First-principles data

Within DFT (LDA), ScZrV2P2 in I4mm is found to have a density of states within about 0.2 eV of the Fermi level of 0.414 states/eV per atom.
TiPdAu in I4mm was studied in rev-vdW-DF2 (remark: doubtful: it includes the strain energy of another functional's geometry), where its energy of formation equals -0.6 eV per atom.
Within DFT-r2SCAN, Zn2Si2PAs3 in C2 (+2% biaxial strain in the (001) plane) is found to have a static permittivity of 13.
Within HSE03, Co2ZrGe2 in I4/mmm is found to have a bulk modulus of 181 GPa.